DFT results

ordered Mg0.5Hg0.5I [P63/mmc], neutral I vacancy (V_I), supercell size: 32 atoms, reference: pure elements
functional: DFT-HSE06
formation energy: 3.51 eV

Y2Ir4GeSi3 [P-4m2], neutral Ir vacancy (V_Ir) (site 1 of 3), supercell size: 30 atoms, reference: pure elements
functional: DFT-HSE06
remark: doubtful: it includes the strain energy of another functional's geometry
formation energy: 2.91 eV

ordered Hf1.5Zr0.5Rh [P4/mmm], neutral Zr antisite on the Hf site (Zr_Hf) (13-fold site), supercell size: 24 atoms, reference: pure elements
functional: vdW-DF3-opt1
remark: doubtful: it includes the strain energy of another functional's geometry
formation energy: 0.03 eV

Fr2AgBiCl6 [Fm-3m], neutral Cl vacancy (V_Cl), supercell size: 30 atoms, reference: pure elements
functional: DFT-HSE06
remark: doubtful: it includes the strain energy of another functional's geometry
formation energy: 2.79 eV

MgZr2Sn [I4/mmm], neutral Mg antisite on the Zr site (Mg_Zr), supercell size: 36 atoms, reference: pure elements
functional: DFT-r2SCAN
formation energy: 0.55 eV

Hf2TaSe4Te2 [P3m1], neutral Se vacancy (V_Se) (site 2 of 4), supercell size: 36 atoms, reference: pure elements
functional: rVV10
formation energy: 3.81 eV

ordered Sn0.125Ge0.875 [Imm2], neutral Ge antisite on the Sn site (Ge_Sn), 32-atom host supercell, Ge-rich regime
functional: PET-MAD-S 1.6 (machine-learned potential)
formation energy: 0.14 eV

NaMo6Se8 [R-3], neutral Mo vacancy, 30-atom cell, from the pure elements
functional: PET-OMAD-S (machine-learned potential)
formation energy: 2.63 eV

SnGe7SeTe7 [P1], neutral Se antisite on the Ge site (Se_Ge) (site 7 of 7), supercell size: 32 atoms, reference: pure elements
functional: PET-OMAD-S (machine-learned potential)
formation energy: 0.75 eV

Co2AgAl2 [R3m], neutral Al antisite on the Ag site (Al_Ag), supercell size: 35 atoms, reference: pure elements
functional: DFT-PBEsol
formation energy: -1.01 eV

Sc2V2GeSi [P4mm], neutral Sc vacancy (Vac_Sc) (9-fold site), supercell size: 24 atoms, reference: pure elements
functional: DFT (LDA)
remark: doubtful: it includes the strain energy of another functional's geometry
formation energy: 3.73 eV

Ga6AlSn [P4/mmm], neutral Ga vacancy (next to 4 Al and 8 Ga), 32-atom cell, from the pure elements
functional: DFT (LDA)
remark: doubtful
formation energy: 0.05 eV

Cs2Te3 [Immm], neutral Te vacancy (4-fold site), 35-atom cell, Cs-rich
functional: SevenNet-l3i5 (machine-learned potential)
formation energy: -0.61 eV

K2NaInBr4 [P2/m], neutral O interstitial, 32-atom cell, from the pure elements
functional: DFT-HSE06
remark: doubtful: it includes the strain energy of another functional's geometry
formation energy: -0.25 eV

GaBP2 [Pmc21], neutral B vacancy (V_B), supercell size: 32 atoms, reference: pure elements
functional: r2SCAN+D3(BJ)-ATM
formation energy: 3.09 eV

W3Mo3Ru7 [R3m], neutral Mo vacancy (next to 2 Mo and 6 Ru), 52-atom cell, from the pure elements
functional: DFT-HSE06
remark: doubtful: it includes the strain energy of another functional's geometry
formation energy: 3.40 eV